Q: What does PBE0-1/3 give for Hf$_{4}$ZrS$_{10}$ (space group P$\bar{3}$m1)?
A: The calculated VBM–CBM gap is 2.79 eV.

Task: estimate the HSE06+D3 result for C$_{16}$H$_{11}$BrO (space group P2$_{1}$/c).
Answer: calculated VBM–CBM gap 2.70 eV

Task: estimate the DD-RSH-CAM result for C$_{3}$H$_{6}$N$_{8}$ (space group P$\bar{1}$) (external pressure of 0.5 GPa).
Answer: calculated VBM–CBM gap 7.05 eV

Task: estimate the DD-RSH-CAM result for In$_{2}$ZrCl$_{6}$ (space group P$\bar{3}$m1) (in the unit cell of In$_{2}$TiCl$_{6}$).
Answer: calculated VBM–CBM gap 3.96 eV

Q: What does HSEsol give for Pd$_{3}$Fe$_{7}$ (space group C2/m) (ferromagnetic (010) planes stacked antiferromagnetically)?
A: The calculated VBM–CBM gap is 0.00 eV.

Task: estimate the vdW-DF3-opt2 result for NaHgF$_{3}$ (space group R3c).
Answer: calculated VBM–CBM gap 1.58 eV

Task: estimate the DFT-r2SCAN result for V$_{3}$NbHf$_{2}$N$_{6}$ (space group P3m1).
Answer: calculated VBM–CBM gap 0.00 eV

Task: estimate the DFT-HSE06 result for DyInCu3Au (space group R3m).
Answer: calculated VBM–CBM gap 0.00 eV

Q: What does DFT-HSE06 give for CePtSi (space group I4$_{1}$md)?
A: The calculated VBM–CBM gap is 0.00 eV.
When it is measured, the band gap is 0 eV (a metal, no gap).

Task: estimate the HSE06+D3 result for Bi$_{4}$Te$_{4}$SeS (space group P2/m).
Answer: calculated VBM–CBM gap 0.72 eV

Q: What does DFT-HSE06 give for Zr6Ge2N (space group P-31m)?
A: The calculated VBM–CBM gap is 0.00 eV.

Q: What does WC give for CuAuLi8 (space group I41/a)?
A: The calculated VBM–CBM gap is 0.00 eV.

Q: What does HISS+SOC give for W2N3 (space group P63/mmc) (+1.2% uniaxial strain along [0001])?
A: The calculated VBM–CBM gap is 0.00 eV.

Q: What does DFT-r2SCAN give for Ag2Cu4Al (space group Imm2)?
A: The calculated VBM–CBM gap is 0.00 eV.

Task: estimate the DFT-r2SCAN result for RaCaScPO$_{6}$ (space group F$\bar{4}$3m).
Answer: calculated VBM–CBM gap 4.04 eV

Task: estimate the DFT-r2SCAN result for YPd$_{2}$Mg$_{3}$ (space group P6/mmm) (in the unit cell of YNi$_{2}$Mg$_{3}$).
Answer: calculated VBM–CBM gap 0.00 eV